- Li2O [P42/mnm], (001) surface, 4.6 Å film: hybrid DFT (HSE06) calculated direct band gap 4.093 eV
- Mg4Ag3Sn [R-3m], neutral Mg-on-Sn antisite, 32-atom cell, from the pure elements: DFT (r2SCAN) formation energy 0.25 eV
- Al6AgSr [P4/mmm], neutral silver vacancy (VAg), supercell of 32 atoms: DFT (LDA) electronic density of states near the Fermi level (within about 0.4 eV) 0.306 states/eV per atom
- WN2 (tungsten dinitride) [Fd-3m]: LC-ωPBE calculated largest spacing between adjacent energy levels near the Fermi level 5.736 eV, calculated energy gap between occupied and unoccupied states 5.736 eV
- AlAgBaGe2 [I-4m2], neutral aluminum on the silver site (AlAg), 25-atom simulation cell, with respect to the elemental phases: DFT-PBEsol formation energy 0.18 eV
- AgPd8Fe2 [C2/m], (100) face, thickness t = 13.2 Å: DFT-PBEsol avg. NN distance rNN 2.576 angstrom, film thickness t from the outermost nuclear positions 11.98 angstrom, shortest interatomic distance 2.438 angstrom
- NiAs-type AlP [P63/mmc], Li substituting for Al, 1 in 18: DFT (r2SCAN) electronic density of states near the Fermi level (within about 0.4 eV) 0.274 states/eV per atom
- AuSc2Mg [P4/mmm]: DFT-PBEsol c33 122.8 GPa, c44 69.76 GPa, Poisson's ratio νH in the Hill approximation 0.255
- Pd8Nb [I4/mmm], (100) face, thickness t = 8.2 Å: r2SCAN+D3(BJ)-ATM E_vac − EF 4.72 eV
- KRbSe5 [Cm], (010) face, thickness t = 21.0 Å: DFT (r2SCAN) electron affinity χ 3.50 eV
- InGa2Al2P5 [I-4m2], Sn substituting for Ga, 1 in 6: hybrid DFT (HSE06) substitution energy E_sub 2.11 eV
- In3Al2Cu3Ni2 [Cm]: DFT (r2SCAN) ρ 7.676 g/cm3, avg. NN distance rNN 2.493 angstrom, unit cell dimension a 12.32 angstrom, cell length b 4.209 angstrom, c lattice constant 7.069 angstrom, ∠(a, c) of the conventional cell 123.5 deg